Computed values

crystal & symmetry & functional & remark & electronic density of states near the Fermi level (within about 0.2 eV) [states/eV per atom] \\
\hline
K$_{2}$AuInI$_{6}$ & P4/mmm, tetragonal & DFT-PBE & doubtful & 0.110 \\